First-principles data

rhombohedral Bi2Te3 (space group R-3m), boron at an interstitial site (B_i) | r2SCAN+rVV10 with HSE06 band edges (remark: a lower state may be missing; this method missed its lab check) | upper limit of the stable charge-state range: 3 e | lowest stable net charge: 0.00 e
corundum-type Ga2O3, manganese at the gallium position (MnGa) | HSE06 hybrid DFT (remark: a charge may not be stable; the carriers may be the host's own; this method missed its lab check) | upper limit of the stable charge-state range: 2 e
Cu2O (space group Pn-3m), chromium at an interstitial site (Cr_i) | HSE06 hybrid DFT (remark: a lower state may be missing; the guest may have taken a host atom's site; a further charge may be stable; this method missed its lab check) | upper limit of the stable charge-state range: 2 e
zinc-blende CdS (space group F-43m), copper at an interstitial site (Cu_i) | r2SCAN with HSE06 band edges (remark: a lower state may be missing) | upper limit of the stable charge-state range: 1 e | lowest stable net charge: 0.00 e
cubic SrTiO3 (space group Pm-3m), arsenic at the strontium position (AsSr) | r2SCAN with HSE06 band edges (remark: a further charge may be stable) | upper limit of the stable charge-state range: 1 e | lowest stable net charge: 0.00 e
As2Se3 (space group C2/m), chlorine at the selenium position (ClSe), at the 4i position with 3 As nearest neighbours at 2.62 Å on average | HSE06 hybrid DFT (remark: this method missed its lab check) | upper limit of the stable charge-state range: 1 e | lowest stable net charge: -1 e
β-Si3N4 (space group P63/m), B on Si's site | DD-RSH-CAM (remark: the carriers may be the host's own; a charge may not be stable; this method missed its lab check) | upper limit of the stable charge-state range: 1 e
monoclinic HfO2 (space group P21/c), interstitial Al | r2SCAN with HSE06 band edges (remark: a lower state may be missing; a further charge may be stable) | upper limit of the stable charge-state range: 3 e | lowest stable net charge: 1 e
fluorite CeO2, aluminum at the cerium position (AlCe) | DD-RSH-CAM (remark: this method missed its lab check) | upper limit of the stable charge-state range: 3 e | lowest stable net charge: -1 e
B-Ta2O5, potassium at an interstitial site (K_i) | HSE06 hybrid DFT (remark: a lower state may be missing; the carriers may be the host's own; a further charge may be stable; this method missed its lab check) | upper limit of the stable charge-state range: 1 e | lowest stable net charge: 0.00 e
2H-WS2 (space group P63/mmc), interstitial B | HSE06 hybrid DFT (remark: a lower state may be missing; this method missed its lab check) | upper limit of the stable charge-state range: 1 e | lowest stable net charge: -1 e
zinc-blende AlSb, chlorine at an interstitial site (Cl_i) | DD-RSH-CAM (remark: a lower state may be missing; this method missed its lab check) | upper limit of the stable charge-state range: 1 e | lowest stable net charge: -1 e
cubic GaAs, oxygen at the arsenic position (OAs) | DD-RSH-CAM (remark: this method missed its lab check) | upper limit of the stable charge-state range: 1 e | lowest stable net charge: -1 e
trigonal Te (space group P3121), As on Te's site | r2SCAN+rVV10 with HSE06 band edges (remark: this method missed its lab check) | upper limit of the stable charge-state range: 0.00 e | lowest stable net charge: -1 e
cristobalite-like GeSe2 (space group I-42d), yttrium at the germanium position (YGe) | r2SCAN+rVV10 with HSE06 band edges (remark: a further charge may be stable; this method missed its lab check) | upper limit of the stable charge-state range: 1 e | lowest stable net charge: -1 e
zinc-blende InP, potassium at the indium position (KIn) | DD-RSH-CAM (remark: a further charge may be stable) | upper limit of the stable charge-state range: 0.00 e | lowest stable net charge: -2 e